compound; space group; system; theory; result; measured
rock-salt AgCl; -; (001) slab, 8.4-Å-thick slab; GGA-PBEsol; ionization potential 5.64 eV; AgCl (Fm-3m): ionisation energy = 6 eV (photoemission threshold)
MoW2N3; R32; C substituting for N, 1 in 12; r2SCAN meta-GGA; density of states within about 0.4 eV of the Fermi level 0.501 states/eV per atom; -